DFT results

Q: What does HSE06+D3 give for a 2D form of CdI2 [P-3m1, #164] (4 monolayers)?
A: The electron affinity (EA) is 3.68 eV.

Q: What does HSE06 give for neutral interstitial Cs (Cs_i) in Cs2MgCdP2 [P-4m2, #115] (24 atoms per supercell)?
A: The computed largest eigenvalue gap in the neighborhood of the Fermi level is 1.681 eV and the computed E_LUMO − E_HOMO is 0.000 eV.

Task: estimate the r²SCAN result for KLiCu2Br4 [I222, #23].
Answer: conduction-band effective mass 0.56 m0

Task: estimate the r²SCAN+D3(BJ)-ATM+SOC result for the neutral Ru vacancy (VRu) in RuRh2Pt6 [C2/m, #12] (36-atom supercell, referenced to the pure elements) (remark: doubtful: it includes the strain energy of another functional's geometry).
Answer: formation enthalpy 0.66 eV

Q: What does vdW-DF-C09 give for the (110) surface of TaNiAl2 [P4/mmm] (8.0 Å film)?
A: The WF is 4.26 eV.

Task: estimate the HSE06 result for a neutral F vacancy (5-fold site) in Cs2InF5 [P4/mmm] (32-atom cell, from the pure elements).
Answer: formation enthalpy 5.11 eV

Q: What does rev-vdW-DF2 give for SnSi3As4S4 [P1, #1]?
A: The formation energy from the elements is -0.29 eV atom⁻¹.

Q: What does MS1 give for the (110) surface of Mo4Cr5 [I4/mmm] (6.3 Å film)?
A: The WF is 4.74 eV.

Q: What does r²SCAN give for La2Zn2AlIn [Cm, #8]?
A: The transverse elastic wave velocity in the polycrystal is 2.511 km/s and the Debye temperature derived from elastic moduli is 285.5 K.

Task: estimate the r²SCAN+rVV10 result for Ge substituting for Al (site 1 of 2) in InAl2P3 [R3] (1 in 16).
Answer: total spin magnetic moment of the cell 1 μB and max. atomic spin moment m_s 0.145 μB

Task: estimate the vdW-DF2 result for a 2D form of YbOBr [P4/nmm, #129] (2 monolayers) (remark: 4f levels left out).
Answer: electron affinity (EA) 3.49 eV

Q: What does MS0 give for a 2D form of LiAlP2S6?
A: The electron affinity (EA) is 3.26 eV.

Task: estimate the r²SCAN result for neutral Y on the La site (YLa) in LaYBi2 [R-3m, #166] (28-atom supercell, referenced to the pure elements).
Answer: formation enthalpy 0.42 eV

Task: estimate the LDA result for substitutional Si on the Ga site (SiGa) in La4GaSn3 [Pmm2, #25] (1 of 4 replaced).
Answer: density of states within about 0.4 eV of the Fermi energy 0.800 states/eV per atom

Q: What does HSE06 give for the (100) surface plane of Co2Pt2Ni3 [C2/m, #12] (12.0 Å thin film)?
A: The computed E_g is 0.00 eV.

Task: estimate the r²SCAN+rVV10 result for the (100) surface plane of MgZnO2 [P4/nmm, #129] (9.0 Å thin film).
Answer: electron affinity (EA) 3.48 eV

Task: estimate the PBEsol result for the (100) surface plane of Mg6CuZn [I4/mmm, #139] (4.4 Å thin film).
Answer: density of states within about 0.2 eV of the Fermi energy 0.491 states/eV per atom

Task: estimate the HSE06 result for substitutional Te on the Cr site (TeCr) in C40 CrSi2 (1 of 9 replaced).
Answer: computed largest eigenvalue gap in the neighborhood of the Fermi level 0.327 eV and computed E_LUMO − E_HOMO 0.327 eV
In experiments on undoped CrSi2 (C40, P6222), the band gap is 0.35 eV (thermal gap, resistivity and Hall effect).

Q: What does r²SCAN give for BaPt2Zn2 [I4/mmm]?
A: The a is 4.367 angstrom, the lattice constant c is 10.96 angstrom, the density ρ is 10.46 g/cm^3, the average nearest-neighbor distance is 2.742 angstrom and the shortest nearest-neighbor distance is 2.585 angstrom.

Q: What does HSE06 give for PtCu3Al4 [Im-3m]?
A: The computed E_g is 0.00 eV.

Q: What does SCAN+rVV10 give for the neutral Nb vacancy (VNb) in a sheet of NbSe2I2 (30-atom supercell, referenced to the pure elements) (remark: doubtful: it includes the strain energy of another functional's geometry)?
A: The formation enthalpy is 4.59 eV.

Q: What does PET-MAD-S 1.6 (machine-learned potential) give for a neutral In vacancy (site 1 of 4) in In4TeS3 [Pm] (32-atom cell, from the pure elements)?
A: The formation enthalpy is 3.14 eV.

Task: estimate the HSE06 result for PtAgCu2 [I4/mmm].
Answer: computed E_g 0.00 eV

Task: estimate the HSE06 result for a 2D form of 2H-WTe2 (2 monolayers).
Answer: computed lowest direct band-gap energy E_dir 1.410 eV